Calculated properties

tetragonal SbAsO₄ (I4₁/a, No. 88); PBEsol; m_e*: 0.57 m₀